Q: What does HSE06-D3(BJ)//r²SCAN+rVV10 give for the reaction SiH2Cl2(g) → SiHCl2* + H* (dissociative adsorption) at the two atoms of the upper terrace's last dimer (bare Si and bare Si) on clean, stepped (001) surface of silicon (2×1, SB steps, rebonded edge) (4.73 nm² cell) (remark: not checked against measurements; the steps were kept buckled, though a level form with spins is lower in some methods)?
A: The adsorption energy before reaction (negative if bound) is -0.71 eV and the overall reaction energy, from the separated reactants to the product is -2.37 eV.